PBE run on rhombohedral ZnGeN2 (space group R-3m) finished: directional harmonic mean hole mass ⟨1/m_h*⟩⁻¹ = 0.644 m_e, G_H = 82.73 GPa, VRH Young's modulus = 217.0 GPa, elastic constant C11 = 400.4 GPa, elastic constant C12 = 115.2 GPa
mBJ run on alpha-LiAlO2 (space group R-3m) finished: directional harmonic mean hole mass ⟨1/m_h*⟩⁻¹ = 2.121 m_e
WC run on rhombohedral SrAl2ZrO6 (space group R32) (remark: doubtful) finished: directional harmonic mean hole mass ⟨1/m_h*⟩⁻¹ = 1.938 m_e
RPBE run on monoclinic AlScO3 (space group C2/m) finished: directional harmonic mean hole mass ⟨1/m_h*⟩⁻¹ = 2.362 m_e
PBEsol run on rhombohedral ordered Mg0.8Zn0.2O (space group R-3m) finished: directional harmonic mean hole mass ⟨1/m_h*⟩⁻¹ = 1.259 m_e
LDA run on BIn2N3 (space group P3m1) finished: directional harmonic mean hole mass ⟨1/m_h*⟩⁻¹ = 0.198 m_e
PBE run on tetragonal PbSrSn2O6 (space group P4/mmm) (remark: doubtful) finished: directional harmonic mean hole mass ⟨1/m_h*⟩⁻¹ = 1.387 m_e
AM05 run on tetragonal ordered W0.5Mo0.5O3 (space group P4cc), uniaxial strain ε = -0.75% along [001] (remark: doubtful) finished: directional harmonic mean hole mass ⟨1/m_h*⟩⁻¹ = 1.731 m_e
PBE run on orthorhombic ordered Sr0.5Ca0.5ZrO3 (space group Cmmm), in the BaCaZr2O6 lattice finished: directional harmonic mean hole mass ⟨1/m_h*⟩⁻¹ = 1.326 m_e
PBE+D3(BJ) run on MgZn2O3 (space group Cmc21), +3% biaxial strain in the (001) plane, other dimensions held finished: directional harmonic mean hole mass ⟨1/m_h*⟩⁻¹ = 0.754 m_e
revTPSS run on hexagonal La2O3 (remark: doubtful) finished: directional harmonic mean hole mass ⟨1/m_h*⟩⁻¹ = 1.897 m_e
PBE+D3(BJ) run on Mo4S6SeTe (space group Pm) finished: directional harmonic mean hole mass ⟨1/m_h*⟩⁻¹ = 0.873 m_e
r2SCAN+D3(BJ) run on trigonal ordered GaSe0.75S0.25 (space group P3m1), (0001) biaxial strain, ε = -1.5% finished: directional harmonic mean hole mass ⟨1/m_h*⟩⁻¹ = 0.385 m_e, E(ε) − E(0) = 4.805 meV/atom, average in-plane stress (tensile positive) = -2.079 GPa
LDA run on tetragonal ordered BaZr0.5Ti0.5O3 (space group P4/mmm), under biaxial strain of +3% in the (100) plane, other dimensions fixed (remark: doubtful) finished: directional harmonic mean hole mass ⟨1/m_h*⟩⁻¹ = 1.270 m_e
PBEsol run on orthorhombic AgSeVO5 (space group Pbcm), (100) biaxial strain, ε = -1.5% finished: directional harmonic mean hole mass ⟨1/m_h*⟩⁻¹ = 2.563 m_e, E(ε) − E(0) = 2.223 meV/atom, average in-plane stress (tensile positive) = -1.575 GPa
r2SCAN+D3(BJ) run on InB6N7 (space group Fmm2) finished: directional harmonic mean hole mass ⟨1/m_h*⟩⁻¹ = 1.179 m_e